Q: What does r²SCAN+rVV10 give for AsH3 adsorbed on fluorinated β-Ga2O3(010) with 2.9 terminal and 8.7 bridging F per nm² (non-dissociative adsorption, θ = 0.73 nm⁻²) (remark: the surface is metastable, as it has a lower form; a bond of the surface opens)?
A: The shortest bond from adsorbate As to surface Ga is 2.45 Å and the largest change in As-H bond length on adsorption is -0.029 Å.